Calculated properties

Compound & Symmetry & Functional & Lattice constant a [Å] & Lattice constant c [Å] & measured \\
\hline
Pd3P2S8 & P-3m1 & optB86b-vdW & 6.857 & 7.300 & a = 6.836, c = 7.239 Å (trigonal, single crystal) \\
rhombohedral BiFeO3 & R3c & optB86b-vdW & 5.581 & 13.728 & a = 5.581, c = 13.876 Å (rhombohedral perovskite, powder, calcined at 800 C, multiphase sample, XRD Rietveld) \\